First-principles data

amorphous HfO$_2$ with 6.7 OH/nm², reaction O-[C4H12NSi]* + Hf(MeCp)2Me2 → O-Hf(MeCp)2Me* + [C4H12NSi]Me (Hf(MeCp)2Me2 = dimethylbis(methylcyclopentadienyl)hafnium) at a full inhibitor layer of bis(dimethylamino)dimethylsilane (bound by SiMe2(NMe2)2 + H* → SiC4H12N* + C2H7N; 1.7 per nm²), less one molecule per cell,, supercell area 1.19 nm², p$_{gas}$ = 10 Pa by transition-state theory on HSE06-D3(BJ)//r²SCAN+rVV10 (remark: not checked against measurements; an unconfirmed saddle; one patch of a glass that a learned potential made; other bonds change too; with estimated vibrations) -> common logarithm of the net per-site reaction rate in s⁻¹ at 150 °C, competition from other reactions ignored -25.7, common logarithm of the net per-site reaction rate in s⁻¹ at 250 °C, competition from other reactions ignored -18.8, common logarithm of the net per-site reaction rate in s⁻¹ at 350 °C, competition from other reactions ignored -15.9
2×1 reconstruction of the Si$_{0.5}$Ge$_{0.5}$ (100) surface terminated with one hydrogen per dimerized atom, reaction Si-H* + Hf(NMe2)4 → Si-NMe2* + HfH(NMe2)3 (Hf(NMe2)4 = tetrakis(dimethylamido)hafnium), 1.22 nm² surface unit cell by HSE06-D3(BJ)//r²SCAN+rVV10 (remark: not checked against measurements; one random arrangement of the alloy) -> ΔE$_r$ for non-interacting reactants going to non-interacting products 0.32 eV